DFT results

formula; symmetry; case; theory; remark; ⁹¹Zr isotropic hyperfine coupling constant [MHz]
ordered Hf0.5Zr0.5O2; Pc, #7; F_O–Y_Zr pair, polar orthorhombic phase, Hf and Zr in alternate (001) planes, charge -1, spin 1/2, on the O site with 1 Hf and 2 Zr at a mean 2.11 Å, about C1 symmetry, nucleus: Zr with 7 O at 2.07 to 2.22 Å, 3.33 Å from the atom with the most spin; HSE; "hardly checked against measurements for such a metal; this charge is never the stable one; much of the isotropic part may be the PAW potential's error; the isotropic part is numerically unsure by about 3 MHz; the orbital term is left out, and may be large; the isotropic part lacks core polarization"; 18.5